DFT results

When rock-salt NaBr in Fm-3m (+3% biaxial strain in the (001) plane) is calculated with PET-OMat-S (machine-learned potential), the frequency of the lowest Γ-point optical mode (negative values denote imaginary frequencies) is 88.72 1/cm.